First-principles data

At the PBE+D3(BJ) level, smithsonite (ZnCO3) (R-3c) shows a me* of 0.69 m_0.
At the r2SCAN+D3(BJ) level, a freestanding sheet of Sb2Se2Te (#166) (number of layers: 2) (remark: doubtful: the k-points may have missed a band edge, or a crossing of bands) shows a me* of 0.11 m_0.
According to RPBE, the (100) surface of VNbO4 (P-421m) (4.7 Å film) has a density of states within about 0.2 eV of the Fermi energy of 0.404 states/eV per atom, a spin polarization ratio near the Fermi energy of 99.99 % and a largest single-site spin moment (m_max) of 1.769 Bohr magnetons.
According to optB88-vdW, a (10-10)-oriented Zr3CN2 surface (#164) (film thickness 8.5 Å) has an E_vac − EF of 3.85 eV.
At the rev-vdW-DF2 level, a (001)-oriented rock-salt TiN surface (film thickness 6.3 Å) (remark: doubtful: it includes the strain energy of another functional's geometry) shows a surface energy of 1.56 J m⁻².
According to PET-OMat-S (machine-learned potential), a (110)-oriented zinc-blende AlP surface (#216) (film thickness 13.6 Å) has a surface energy of 0.89 J m⁻².
According to HSE06@PBE, a (100)-oriented MgSiO3 surface (#12) (film thickness 15.5 Å) has an ionisation energy of 7.93 eV.
According to PBEsol, a cadmium substitutional on iridium in IrLaGe (#109) (1/10 substitution) has an energy of substitution of 0.80 eV.
According to PBEsol, a (110)-oriented surface of hafnon (HfSiO4) (film thickness 11.6 Å) has a surface energy of 1.38 J m⁻².
At the r2SCAN level, N substituting for O (site 2 of 4) in HfZrO4 (Pc) (6.25% N) shows a net μ_spin per cell of 1 Bohr magnetons and a largest single-site spin moment (m_max) of 0.510 Bohr magnetons.
At the PBE level, a niobium substitutional on hafnium (site 2 of 2) in ordered Hf0.75Zr0.25C (#166) (1/12 substitution) shows an energy of substitution of 0.58 eV.
At the MEAM (force field) level, CoNi2 (P-3m1) (remark: without LO-TO splitting) shows a top zone-centre optical mode of 278 cm-1.
According to PET-OMAD-S+D3(BJ) (machine-learned potential), ordered SnS1.5Se0.5 (#11) has a heat of formation of -0.53 eV per atom.
According to optB86b-vdW, a (0001)-oriented Al3Pt2 surface (#164) (film thickness 15.7 Å) has a density of states within about 0.2 eV of the Fermi energy of 0.178 states/eV per atom.
At the PBEsol level, BaNiS2 (P4/nmm) shows a density of states within about 0.4 eV of the Fermi energy of 0.534 states/eV per atom.
According to SevenNet-0 (machine-learned potential), CrMoSi2 (#4) has a compression modulus of 177 GPa.
At the r2SCAN+D3(BJ) level, TaHfS2Te2 (#10) shows a mean interlayer spacing ⟨d⟩ of 6.517 angstrom.
According to rigid-ion Morse (force field), the (010) surface of monoclinic ZrO2 (P21/c) (10.4 Å film) has a surface energy of 3.88 J m⁻². As measured, ZrO2 (monoclinic, P21/c) has a mean surface energy of 2.9 J/m² (surface enthalpy, hydrated surface, averaged over facets, calorimetry on nanoparticles).
At the PBEsol level, inverse perovskite PbBa3O shows a heat of formation of -1.42 eV per atom.
According to PBE, a (010)-oriented SnZnCa2 surface (#38) (film thickness 6.5 Å) has a calculated band gap of 0.00 eV.
According to r2SCAN, an oxygen substitutional on carbon (site 1 of 2) in Hf5C3N2 (#12) (1/9 substitution) has a length of lattice vector a of 5.631 angstrom, a lattice parameter b of 3.251 angstrom, a length of lattice vector c of 13.37 angstrom, an average distance from the dopant site to its 6 nearest neighbors of 2.386 angstrom and a relative change in mean atomic volume of -0.384 %.
According to PET-OMAD-S (machine-learned potential), a (010)-oriented ZrHf2CN2 surface (#44) (film thickness 6.9 Å) has a surface energy of 1.64 J m⁻².
At the PBE level, a (001)-oriented SnBa surface (#63) (film thickness 14.2 Å) shows a mean nearest-neighbor separation of 3.304 angstrom, a slab thickness d between the centres of the outermost atoms of 12.25 angstrom and a shortest nearest-neighbor distance of 2.910 angstrom.
According to HSE06@PBE, ordered CdS0.5Se0.5 (#115) (at a (001) biaxial strain of +1.5%) has a calculated maximum bandgap in the neighbourhood of the Fermi energy of 1.591 eV and a calculated gap between the highest occupied and lowest unoccupied levels of 1.591 eV.